Relaxed structures from a DFT study of interstitial H near the interface of pseudomorphic Ge on Si(001)

They can include metastable forms and reference structures, such as a clean host or a free molecule. Learned potentials proposed many of the starting structures, and made any amorphous part.

A periodic cell (Ge240HSi240, charge -1), relaxed in HSE06:
481
Lattice="12.174 12.174 0 -12.174 12.174 0 0 0 33.8162" pbc="T T T"
Ge -0.61 1.826 0.7
Ge 3.042 3.044 0.699
Ge -1.827 5.479 0.701
Ge 1.825 6.696 0.701
Ge -6.697 7.914 0.7
Ge 5.477 7.914 0.701
Ge -3.044 9.13 0.701
Ge 9.128 9.13 0.7
Ge 0.606 10.348 0.7
Ge -7.915 11.566 0.699
Ge 4.259 11.566 0.701
Ge -4.263 12.783 0.699
Ge 7.911 12.783 0.702
Ge -0.613 14 0.699
Ge 3.04 15.218 0.701
Ge -5.481 16.434 0.7
Ge 6.692 16.436 0.703
Ge -1.831 17.649 0.701
Ge 1.824 18.87 0.7
Ge 0.607 22.522 0.699
Ge -0.002 0 2.165
Ge -1.219 3.652 2.166
Ge 2.434 4.869 2.165
Ge -6.09 6.089 2.167
Ge 6.086 6.087 2.165
Ge -2.435 7.305 2.167
Ge 1.216 8.522 2.165
Ge -7.306 9.74 2.165
Ge 4.869 9.74 2.166
Ge -3.654 10.957 2.165
Ge 8.52 10.956 2.166
Ge -0.002 12.175 2.165
Ge -8.523 13.392 2.164
Ge 3.65 13.392 2.166
Ge -4.871 14.609 2.165
Ge 7.303 14.609 2.167
Ge -1.22 15.825 2.167
Ge 2.433 17.044 2.166
Ge -2.437 19.477 2.165
Ge 1.216 20.696 2.165
Ge -3.045 3.044 3.627
Ge 0.608 4.261 3.626
Ge 4.26 5.478 3.626
Ge -4.262 6.696 3.627
Ge -0.609 7.913 3.627
Ge -9.132 9.131 3.626
Ge 3.042 9.131 3.626
Ge -5.48 10.348 3.626
Ge 6.694 10.349 3.627
Ge -1.828 11.566 3.626
Ge 10.347 11.566 3.626
Ge -10.349 12.783 3.625
Ge 1.824 12.783 3.626
Ge -6.698 14 3.626
Ge 5.476 14.001 3.627
Ge -3.046 15.217 3.627
Ge 0.606 16.435 3.626
Ge 4.258 17.653 3.628
Ge -4.263 18.87 3.627
Ge -0.61 20.087 3.626
Ge 1.217 2.435 5.088
Ge -3.653 4.87 5.089
Ge 0 6.087 5.089
Ge 3.651 7.305 5.088
Ge -4.871 8.522 5.088
Ge 7.303 8.522 5.089
Ge -1.218 9.74 5.089
Ge -9.74 10.957 5.088
Ge 2.434 10.957 5.088
Ge -6.088 12.174 5.088
Ge 6.086 12.175 5.089
Ge -2.436 13.391 5.089
Ge 9.738 13.392 5.088
Ge 1.216 14.609 5.088
Ge -7.305 15.826 5.088
Ge 4.868 15.827 5.089
Ge -3.653 17.044 5.089
Ge -0.001 18.261 5.088
Ge 3.65 19.48 5.089
Ge -1.219 21.913 5.088
Ge -0.609 1.827 6.551
Ge 3.043 3.044 6.551
Ge -1.827 5.479 6.551
Ge 1.826 6.696 6.551
Ge -6.697 7.914 6.551
Ge 5.477 7.913 6.551
Ge -3.045 9.131 6.551
Ge 9.13 9.131 6.551
Ge 0.608 10.348 6.551
Ge -7.914 11.566 6.551
Ge 4.26 11.566 6.551
Ge -4.262 12.783 6.551
Ge 7.913 12.784 6.551
Ge -0.61 14.001 6.551
Ge 3.042 15.218 6.551
Ge -5.479 16.435 6.551
Ge 6.695 16.436 6.551
Ge -1.827 17.653 6.551
Ge 1.825 18.87 6.551
Ge 0.608 22.523 6.551
Ge 0 0.001 8.013
Ge -1.217 3.653 8.013
Ge 2.435 4.87 8.013
Ge -6.088 6.088 8.013
Ge 6.087 6.087 8.013
Ge -2.435 7.305 8.013
Ge 1.217 8.522 8.013
Ge -7.305 9.74 8.014
Ge 4.869 9.74 8.013
Ge -3.653 10.957 8.013
Ge 8.522 10.957 8.013
Ge -0.001 12.175 8.013
Ge -8.522 13.392 8.014
Ge 3.652 13.392 8.013
Ge -4.87 14.609 8.014
Ge 7.304 14.61 8.013
Ge -1.218 15.827 8.014
Ge 2.434 17.044 8.013
Ge -2.435 19.479 8.014
Ge 1.216 20.697 8.013
Ge -3.043 3.044 9.476
Ge 0.609 4.261 9.476
Ge 4.261 5.479 9.476
Ge -4.261 6.697 9.476
Ge -0.609 7.914 9.476
Ge -9.132 9.132 9.476
Ge 3.043 9.131 9.476
Ge -5.479 10.349 9.476
Ge 6.695 10.349 9.476
Ge -1.827 11.566 9.475
Ge 10.348 11.566 9.476
Ge -10.348 12.783 9.476
Ge 1.826 12.783 9.476
Ge -6.696 14.001 9.477
Ge 5.478 14.001 9.475
Ge -3.044 15.218 9.476
Ge 0.608 16.436 9.476
Ge 4.26 17.653 9.476
Ge -4.261 18.87 9.476
Ge -0.609 20.088 9.476
Ge 1.218 2.436 10.939
Ge -3.652 4.87 10.938
Ge 0 6.088 10.938
Ge 3.653 7.305 10.938
Ge -4.87 8.523 10.938
Ge 7.305 8.523 10.938
Ge -1.218 9.74 10.938
Ge -9.739 10.958 10.939
Ge 2.435 10.958 10.938
Ge -6.088 12.175 10.939
Ge 6.087 12.175 10.938
Ge -2.436 13.392 10.938
Ge 9.74 13.393 10.938
Ge 1.217 14.609 10.938
Ge -7.305 15.827 10.939
Ge 4.87 15.827 10.938
Ge -3.653 17.044 10.938
Ge 0 18.262 10.938
Ge 3.651 19.48 10.938
Ge -1.217 21.914 10.939
Ge -0.608 1.827 12.402
Ge 3.044 3.044 12.402
Ge -1.825 5.478 12.401
Ge 1.827 6.695 12.4
Ge -6.697 7.915 12.4
Ge 5.479 7.914 12.401
Ge -3.043 9.131 12.4
Ge 9.131 9.131 12.401
Ge 0.609 10.349 12.4
Ge -7.913 11.566 12.402
Ge 4.261 11.567 12.4
Ge -4.261 12.784 12.401
Ge 7.914 12.784 12.4
Ge -0.609 14 12.399
Ge 3.044 15.218 12.401
Ge -5.478 16.436 12.402
Ge 6.696 16.436 12.4
Ge -1.826 17.653 12.401
Ge 1.826 18.871 12.401
Ge 0.609 22.523 12.402
Ge 0.001 0.001 13.865
Ge -1.216 3.653 13.864
Ge 2.435 4.87 13.864
Ge -6.088 6.088 13.86
Ge 6.088 6.089 13.864
Ge -2.434 7.305 13.861
Ge 1.219 8.523 13.861
Ge -7.304 9.74 13.864
Ge 4.871 9.741 13.862
Ge -3.652 10.957 13.863
Ge 8.524 10.959 13.862
Ge 0 12.175 13.863
Ge -8.522 13.392 13.865
Ge 3.653 13.392 13.863
Ge -4.871 14.609 13.864
Ge 7.305 14.61 13.863
Ge -1.218 15.826 13.861
Ge 2.435 17.044 13.863
Ge -2.434 19.479 13.863
Ge 1.218 20.697 13.864
Ge -3.043 3.044 15.324
Ge 0.61 4.261 15.325
Ge 4.262 5.48 15.324
Ge -4.262 6.697 15.32
Ge -0.606 7.913 15.321
Ge -9.13 9.132 15.326
Ge 3.045 9.132 15.322
Ge -5.477 10.349 15.324
Ge 6.698 10.351 15.322
Ge -1.826 11.567 15.324
Ge 10.349 11.566 15.325
Ge -10.347 12.784 15.327
Ge 1.827 12.784 15.323
Ge -6.696 14.001 15.326
Ge 5.48 14.001 15.324
Ge -3.043 15.219 15.323
Ge 0.608 16.434 15.321
Ge 4.261 17.654 15.323
Ge -4.26 18.871 15.325
Ge -0.608 20.088 15.325
Ge 1.219 2.436 16.793
Ge -3.654 4.872 16.785
Ge 0.001 6.089 16.789
Ge 3.652 7.307 16.788
Ge -4.869 8.522 16.787
Ge 7.308 8.527 16.787
Ge -1.214 9.739 16.785
Ge -9.737 10.958 16.793
Ge 2.436 10.958 16.788
Ge -6.087 12.174 16.79
Ge 6.09 12.176 16.79
Ge -2.435 13.393 16.789
Ge 9.742 13.393 16.791
Ge 1.218 14.61 16.788
Ge -7.305 15.828 16.791
Ge 4.87 15.828 16.789
Ge -3.652 17.044 16.79
Ge 0 18.259 16.786
Ge 3.653 19.479 16.789
Ge -1.214 21.915 16.791
Si -0.607 1.827 18.198
Si 3.045 3.046 18.198
Si -1.829 5.48 18.189
Si 1.828 6.696 18.194
Si -6.694 7.915 18.194
Si 5.481 7.919 18.189
Si -3.039 9.13 18.189
Si 9.133 9.133 18.196
Si 0.61 10.349 18.194
Si -7.91 11.566 18.198
Si 4.262 11.567 18.193
Si -4.261 12.785 18.195
Si 7.916 12.783 18.196
Si -0.609 14.002 18.194
Si 3.044 15.218 18.193
Si -5.478 16.436 18.195
Si 6.697 16.436 18.194
Si -1.826 17.654 18.194
Si 1.825 18.867 18.19
Si 0.61 22.523 18.198
Si -1.219 3.659 19.542
Si 2.429 4.872 19.549
Si -6.086 6.088 19.546
Si 6.089 6.095 19.54
Si -2.434 7.305 19.545
Si 1.217 8.523 19.546
Si -7.308 9.736 19.549
Si 4.872 9.741 19.546
Si -3.648 10.954 19.539
Si -0.001 12.175 19.547
Si -8.522 13.392 19.548
Si 3.653 13.392 19.546
Si 7.307 14.61 19.547
Si -1.217 15.828 19.547
Si 2.436 17.044 19.546
Si -2.433 19.48 19.549
Si 1.22 20.69 19.543
Si 8.529 10.959 19.552
Si -12.162 12.178 19.552
Si -4.873 14.61 19.551
Si -3.039 3.042 20.904
Si 0.603 4.252 20.905
Si 4.264 5.486 20.894
Si -4.259 6.696 20.905
Si -0.609 7.915 20.906
Si 3.044 9.132 20.904
Si -5.472 10.345 20.894
Si 6.699 10.348 20.905
Si -1.828 11.569 20.905
Si 10.357 11.568 20.91
Si -10.339 12.786 20.915
Si 1.826 12.785 20.904
Si -6.697 14.001 20.912
Si 5.48 13.999 20.904
Si -3.043 15.22 20.906
Si 0.61 16.438 20.905
Si 4.262 17.652 20.906
Si -4.261 18.87 20.905
Si -0.606 20.091 20.905
Si 3.034 21.31 20.905
Si 1.231 2.434 22.274
Si -3.648 4.869 22.261
Si 0 6.086 22.255
Si 3.651 7.306 22.26
Si -4.87 8.522 22.26
Si 7.305 8.522 22.263
Si -1.22 9.742 22.26
Si -9.729 10.966 22.274
Si 2.434 10.959 22.261
Si -6.062 12.167 22.256
Si 6.089 12.174 22.262
Si -2.434 13.396 22.265
Si 9.748 13.396 22.269
Si 1.22 14.612 22.262
Si -7.289 15.849 22.256
Si 4.873 15.825 22.261
Si -3.649 17.046 22.265
Si 0.004 18.265 22.262
Si 3.653 19.481 22.256
Si -1.208 21.914 22.27
Si -0.596 1.827 23.624
Si 3.048 3.111 23.592
Si -1.823 5.48 23.619
Si 1.819 6.708 23.617
Si -6.693 7.901 23.618
Si 5.477 7.911 23.618
Si -3.046 9.134 23.619
Si 9.132 9.132 23.618
Si 0.604 10.356 23.617
Si -7.87 11.515 23.593
Si 4.261 11.565 23.618
Si -4.257 12.795 23.625
Si 7.917 12.778 23.618
Si -0.607 14.007 23.618
Si 3.046 15.219 23.618
Si -5.469 16.43 23.624
Si 6.701 16.428 23.618
Si -1.822 17.656 23.618
Si 1.831 18.872 23.618
Si 0.619 22.529 23.624
H -10.119 12.86 23.784
Si -8.784 13.305 24.779
Si -1.218 3.651 24.974
Si 2.44 4.896 24.979
Si 6.085 6.084 24.975
Si -2.436 7.306 24.973
Si 1.21 8.531 24.973
Si -7.284 9.722 24.979
Si 4.864 9.737 24.975
Si -3.657 10.96 24.974
Si 8.515 10.952 24.98
Si -12.159 12.179 24.98
Si -0.004 12.18 24.975
Si 3.652 13.391 24.975
Si -4.914 14.596 24.996
Si 7.308 14.603 24.975
Si -1.226 15.827 24.977
Si 2.434 17.044 24.974
Si 6.09 18.252 24.973
Si -2.435 19.48 24.976
Si 1.217 20.697 24.974
Si -6.826 13.958 26.233
Si -3.041 3.043 26.334
Si 0.613 4.257 26.33
Si 4.265 5.474 26.342
Si -4.262 6.697 26.332
Si -0.612 7.913 26.332
Si -9.129 9.138 26.33
Si 3.039 9.128 26.331
Si 6.689 10.345 26.331
Si -5.478 10.355 26.342
Si -1.83 11.568 26.331
Si 10.346 11.565 26.32
Si 1.824 12.784 26.331
Si 5.479 14 26.331
Si -3.064 15.212 26.32
Si 0.604 16.436 26.329
Si 4.26 17.653 26.332
Si -4.263 18.868 26.331
Si -0.608 20.089 26.333
Si -10.383 12.771 26.392
Si 1.213 2.442 27.713
Si -3.653 4.869 27.688
Si 0.001 6.084 27.685
Si 3.654 7.304 27.69
Si -4.869 8.525 27.689
Si 7.302 8.52 27.689
Si -1.22 9.741 27.687
Si -9.739 10.95 27.714
Si 2.433 10.956 27.688
Si -6.109 12.209 27.654
Si 6.086 12.173 27.689
Si -2.446 13.394 27.685
Si 9.737 13.385 27.686
Si 1.213 14.61 27.687
Si -7.301 15.787 27.654
Si 4.868 15.826 27.688
Si -3.66 17.038 27.685
Si -0.004 18.261 27.688
Si 3.65 19.483 27.686
Si -1.223 21.917 27.686
Si 3.053 3.051 29.043
Si -1.827 5.479 29.045
Si 1.825 6.695 29.045
Si -6.697 7.915 29.044
Si 5.477 7.914 29.048
Si -3.044 9.131 29.048
Si 9.13 9.129 29.044
Si 0.606 10.348 29.044
Si -7.901 11.567 29.042
Si 4.259 11.565 29.045
Si -4.281 12.781 29.029
Si 7.912 12.784 29.045
Si -0.616 14 29.041
Si 3.041 15.217 29.044
Si -5.496 16.426 29.029
Si 6.694 16.436 29.045
Si -1.833 17.649 29.041
Si 1.824 18.87 29.044
Si -0.619 1.831 29.052
Si 0.603 22.513 29.052
Si -1.226 3.654 30.408
Si 2.437 4.87 30.402
Si -6.089 6.088 30.401
Si -2.435 7.305 30.402
Si 1.216 8.522 30.401
Si -7.302 9.742 30.402
Si 4.869 9.74 30.403
Si -3.659 10.963 30.395
Si 8.52 10.956 30.401
Si -0.005 12.175 30.4
Si 12.171 12.174 30.401
Si -8.523 13.392 30.396
Si 3.649 13.391 30.402
Si -4.875 14.608 30.392
Si 7.301 14.609 30.403
Si -1.221 15.826 30.4
Si 2.433 17.044 30.401
Si -6.09 18.254 30.395
Si -2.439 19.475 30.401
Si 1.211 20.69 30.407
Si 0.608 4.261 31.758
Si 4.26 5.481 31.76
Si -4.262 6.696 31.76
Si -0.609 7.913 31.761
Si -9.132 9.131 31.757
Si 3.042 9.131 31.76
Si -5.478 10.347 31.76
Si 6.695 10.349 31.761
Si -1.832 11.565 31.756
Si 10.346 11.565 31.76
Si -10.348 12.783 31.756
Si 1.822 12.783 31.759
Si -6.698 14 31.756
Si 5.475 14.001 31.76
Si -3.05 15.216 31.754
Si 9.124 15.22 31.765
Si 0.605 16.434 31.758
Si 4.259 17.653 31.759
Si -4.266 18.867 31.757
Si -0.614 20.081 31.763
Si 1.216 2.434 33.11
Si -3.657 4.871 33.115
Si 0 6.086 33.112
Si 3.652 7.306 33.113
Si -4.87 8.523 33.113
Si 7.303 8.52 33.11
Si -1.22 9.741 33.11
Si -9.741 10.957 33.11
Si 2.432 10.957 33.111
Si -6.089 12.175 33.11
Si 6.085 12.175 33.113
Si -2.438 13.392 33.109
Si 9.737 13.391 33.112
Si 1.215 14.609 33.111
Si -7.306 15.826 33.11
Si 4.867 15.827 33.113
Si -3.656 17.042 33.109
Si -0.004 18.258 33.114
Si 3.65 19.48 33.111
Si -1.22 21.912 33.112
